DFT results

A Cr atom occupying a Ga lattice site (CrGa) in beta-gallium oxide (charge +2, spin 1/2, on the Ga site with 4 O at a mean 1.84 Å, about Cs symmetry, nucleus: Ga with 6 O at 1.90 to 2.14 Å, 3.33 Å from the atom with the most spin) was studied in r2SCAN on HSE06 geometries (remark: the isotropic part lacks core polarization; in a test radical the isotropic part was over 25% off the all-electron value), where its A_iso(⁶⁹Ga) equals 16.0 MHz and its Ga-69 dipolar hyperfine constant A_dip (A∥ = A_iso + 2A_dip) equals 1.13 MHz.
Within PBEsol on HSE06 geometries, a Mg atom occupying a Ga lattice site (MgGa) in hexagonal gallium nitride (charge 0, spin 1/2, about C1 symmetry, nucleus: Ga with 4 N at 1.91 to 1.96 Å, 1.91 Å from the atom with the most spin, mean of 2 alike, the lower in isotropic coupling's size of 2 such) (remark: may not be the lowest state of this charge; the cell is far too small for this state; not a gapped ground state in this method; the isotropic part lacks core polarization) is found to have an A_iso(⁶⁹Ga) of -15.0 MHz and a Ga-69 dipolar hyperfine constant A_dip (A∥ = A_iso + 2A_dip) of -0.61 MHz.